Calculated properties

r2SCAN+rVV10 predicts that a single Os adatom on 1L-MoSe2 (remark: this method missed its lab check on metal adatoms; one such structure, met by chance) has an adsorption energy from the free atom, once it has entered or rearranged the surface of -4.012 eV.
r2SCAN+rVV10 gives a single N adatom on 1L-WS2 (remark: not checked against measurements; one such structure, met by chance) an adsorption energy from the free atom, once it has entered or rearranged the surface of -2.681 eV.
r2SCAN+rVV10 predicts that a single Ru adatom on monolayer 1T-PtS2 (remark: this method missed its lab check on metal adatoms; a lower site may have been missed; functionals disagree on its spin; one such structure, met by chance) has an adsorption energy from the free atom, once it has entered or rearranged the surface of -3.861 eV.
r2SCAN+rVV10 predicts that a single Nb adatom on the Rh(100) surface (remark: this method missed its lab check on metal adatoms; the program warned about an electronic state; one such structure, met by chance) has an adsorption energy from the free atom, once it has entered or rearranged the surface of -7.600 eV.
r2SCAN+rVV10 gives a single Ta adatom on monolayer MoTe2 (remark: this method missed its lab check on metal adatoms; may depend on the cell and k-mesh; one such structure, met by chance) an adsorption energy from the free atom, once it has entered or rearranged the surface of -5.506 eV.
r2SCAN+rVV10 gives one adsorbed Si atom on the bare (10-10) surface of GaN (remark: not checked against measurements; a lower site may have been missed; one such structure, met by chance) an adsorption energy from the free atom, once it has entered or rearranged the surface of -5.789 eV.
r2SCAN+rVV10 predicts that a single Co adatom on Al(111) with Ti in a quarter of its top layer (remark: this method missed its lab check on metal adatoms; functionals disagree on its spin; the added element's arrangement is assumed; one such structure, met by chance) has an adsorption energy from the free atom, once it has entered or rearranged the surface of -4.434 eV.
r2SCAN+rVV10 predicts that a lone W adatom on the Mg-alloyed Cu(100) surface, with Mg in 25% of top-layer sites (remark: this method missed its lab check on metal adatoms; functionals disagree on its spin; the added element's arrangement is assumed; one such structure, met by chance) has an adsorption energy from the free atom, once it has entered or rearranged the surface of -4.883 eV.
DFT-PBEsol gives a single W adatom on Ru(1 ML, pseudomorphic)/Ta(110) (remark: the same calculation in r2SCAN+rVV10 missed its lab check on metal adatoms; the clean slab's structure differs between functionals; the added element's arrangement is assumed; one such structure, met by chance) an adsorption energy from the free atom, once it has entered or rearranged the surface of -8.367 eV.